Computed values

strained cells' stresses (r2SCAN) predicts that AgCu2PSe4 in I-42m (temperature: 600, bands: hse06, carriers: holes, doping: 19) has a longitudinal (P-wave) modulus fed into AMSET of 91 GPa. strained cells' stresses (r2SCAN+rVV10) gives CdIn6As4Se4 in F-43m (temperature: 600, bands: hse06, carriers: holes, doping: 19) a longitudinal (P-wave) modulus fed into AMSET of 75 GPa. strained cells' stresses (r2SCAN) gives BaMg2BiSb in P3m1 (temperature: 300, bands: hse06, carriers: electrons, doping: 19) a longitudinal (P-wave) modulus fed into AMSET of 72 GPa. strained cells' stresses (r2SCAN+rVV10) gives Se5S in P2/c (temperature: 600, bands: hse06, carriers: electrons, doping: 19) a longitudinal (P-wave) modulus fed into AMSET of 30 GPa. strained cells' stresses (r2SCAN) predicts that Ag2ZnSiTe4 in I-4 (temperature: 600, bands: hse06, carriers: electrons, doping: 19) has a longitudinal (P-wave) modulus fed into AMSET of 70 GPa. strained cells' stresses (r2SCAN+rVV10) gives ordered CdAs0.5P0.5 in P2_1/c (temperature: 900, bands: hse06, carriers: electrons, doping: 19) a longitudinal (P-wave) modulus fed into AMSET of 105 GPa. strained cells' stresses (r2SCAN) predicts that kesterite Ag2CdSnSe4 (temperature: 300, bands: hse06, carriers: holes, doping: 19) has a longitudinal (P-wave) modulus fed into AMSET of 66 GPa. strained cells' stresses (r2SCAN+rVV10) gives Se2S in C2 (temperature: 600, bands: hse06, carriers: electrons, doping: 19) a longitudinal (P-wave) modulus fed into AMSET of 33 GPa. strained cells' stresses (r2SCAN+rVV10) gives Ag2SiTe3 in Cmc2_1 (temperature: 600, bands: hse06, carriers: holes, doping: 19) a longitudinal (P-wave) modulus fed into AMSET of 67 GPa. strained cells' stresses (r2SCAN) predicts that rutile ZnF2 in P4_2/mnm (temperature: 900, bands: hse06, carriers: holes, doping: 19) has a longitudinal (P-wave) modulus fed into AMSET of 166 GPa. DFT (r2SCAN) gives Bi6TeO12 in R-3 (temperature: 900, carriers: electrons, doping: 19) a longitudinal (P-wave) modulus fed into AMSET of 105 GPa. strained cells' stresses (r2SCAN) predicts that ordered Mg0.25Cd0.5Zn0.25Sb in P2_1 (temperature: 600, bands: hse06, carriers: electrons, doping: 19) has a longitudinal (P-wave) modulus fed into AMSET of 77 GPa. strained cells' stresses (r2SCAN+rVV10) predicts that BiInSnGeTe6 in R3 (temperature: 900, bands: hse06, carriers: electrons, doping: 19) has a longitudinal (P-wave) modulus fed into AMSET of 43 GPa. strained cells' stresses (r2SCAN+rVV10) predicts that ordered ZnSb0.5As0.5 in Pca2_1 (temperature: 600, bands: hse06, carriers: holes, doping: 19) has a longitudinal (P-wave) modulus fed into AMSET of 119 GPa. strained cells' stresses (r2SCAN+rVV10) predicts that PdAu2Si2Se6 in Pbam (temperature: 900, bands: hse06, carriers: holes, doping: 19) has a longitudinal (P-wave) modulus fed into AMSET of 36 GPa. strained cells' stresses (r2SCAN) predicts that Bi6UO12 in R-3 (temperature: 900, bands: hse06, carriers: electrons, doping: 19) has a longitudinal (P-wave) modulus fed into AMSET of 93 GPa.